DFT results

Crystal  Symmetry  Method  Bulk modulus [GPa]  measured
Ag2MgSnTe4  I-42m  r2SCAN+rVV10  43  -
AgPdSe₂  R3̄m  r2SCAN  87  -
NiRuAl₂  P4/mmm  r2SCAN  202  -
CaMgIn  Pnma  r2SCAN  37  -
TiSbS₄  P2/m  r2SCAN+rVV10  37  -
Pb₂ZrTiO₆  R3  r2SCAN  92  PbZr0.5Ti0.5O3 (alloy): bulk modulus = 76 GPa (ceramic, sample possibly porous)
Zr3Cu4Si2  P-62m  r2SCAN  150  -
Sn₄AsTe₇  P3̄m1  r2SCAN+rVV10  35  -
SmCoSi₃  I4mm  r2SCAN  129  -
TiNbGaAl  Pmmm  r2SCAN  142  -
PbLa₃VO₈  Cmcm  r2SCAN  97  -
CaMn₄O₆  P2₁  r2SCAN+U  135  -
MgAu₂Al₂  Pmmn  r2SCAN  104  -
Ti4Ta4Mo3  C2/m  r2SCAN  180  -
TaMnRuRh  F4̄3m  r2SCAN  232  -
Sr₃CaMg₂  P4/mmm  r2SCAN  18  -
SrLa2Ga4  Immm  r2SCAN  50  -
ScTiSbO6  P-31c  r2SCAN  180  -
NaAlF₄  Cmcm  r2SCAN  74  -
CrHfNbO6  P42nm  r2SCAN+U  225  -
MnNi₃Al₄  P4/mmm  r2SCAN  138  -
Sr4NiFe3O12  Im-3m  r2SCAN+U  147  -
RbGe₃TaO₉  P6̄c2  r2SCAN  73  -
Y₅Zn₂Te  I4/mcm  r2SCAN  56  -